Simulation summary

r2SCAN run on S dopant at a twin boundary on the (21-31) plane of hcp ruthenium, 1.07 solutes per nm² of boundary (remark: this method missed its lab check) finished: minimum segregation energy over all sites, relative to the most stable bulk Ru site (negative if bound) = -2.42 eV